DFT (r2SCAN) predicts that Ta₂Si₃As (P4/nmm) has a density of 9.16 g/cm³, an energy above competing phases of 59 meV/atom, a cohesive energy of 5.91 eV/atom and a states at Fermi level of 0.29 per eV per atom. DFT (r2SCAN) predicts that Ba₃GeO (R3̄) has a density of 4.91 g/cm³, an energy above competing phases of 225 meV/atom, a cohesive energy of 3.86 eV/atom and a states at Fermi level of 0.47 per eV per atom. DFT (r2SCAN) gives thiospinel Ni2CoS4 (Fd-3m) a volume of 15 Å³/atom. r2SCAN+rVV10 gives PbBi₂S₄ (R3̄m) a density of 6.83 g/cm³, an energy above competing phases of 27 meV/atom and a cohesive energy of 3.40 eV/atom. In experiments on PbBi2S4 (galenobismutite, orthorhombic, Pnma), the density is 7.18 g/cm³ (calculated from X-ray cell). hybrid DFT (HSE06) gives Mg₃Al₂N₄ (P6₃/mmc) a volume of 11 Å³/atom. DFT (r2SCAN) gives 4H-SiC (P63mc) a density of 3.22 g/cm³, an energy above competing phases of -299 meV/atom and a cohesive energy of 6.44 eV/atom. In experiments on it, the density is 3.16 g/cm³ (4H). In experiments on SiC (β (cubic), F-43m), the cohesive energy is 6.34 eV per atom. DFT (r2SCAN) gives the (001) surface of ThAu2InAl (Pnma) an adsorption energy of whole NH3 in r2SCAN of -1.23 eV. DFT (r2SCAN) predicts that the (102) surface of Li3AlSb2 (I-42d) has a surface energy of 0.5 J/m2. DFT (r2SCAN) predicts that Sr₂Dy₂Cu₄Mg₂S₉ (C2/m) (remark: 4f moments left out) has a magnetic moment of 0.0 μB/atom. r2SCAN+rVV10 gives RbMg₂BiTe (Pnma) a shear modulus of 15 GPa and a Young's modulus of 37 GPa. hybrid DFT (HSE06) predicts that actinium sesquisulfide (Ac₂S₃) (Pnma) has a volume of 28 Å³/atom. DFT (r2SCAN) predicts that the (112) surface of MgZnSe2 (P-4m2) has an ionization potential of 6.2 eV. r2SCAN+rVV10 predicts that the (130) surface of La5Se4S4 (I-4) has an ionization potential of 5.0 eV. DFT (r2SCAN) gives the (010) surface of Zr5Pd5Cu2Au8 (P2/c) (remark: on (010), nearest to Cu and Zr) a barrier to splitting adsorbed H2 in r2SCAN of 0.31 eV and a transition-state energy for splitting H2 in r2SCAN of -0.05 eV. r2SCAN+rVV10 gives Ti₃Ta₃Ru₈Sn₂(2 1 0) (Pm3̄m) a surface energy of 2.5 J/m2. hybrid DFT (HSE06) predicts that SbAsTe₃ (P31c) has a theoretical band gap of 0.7 eV.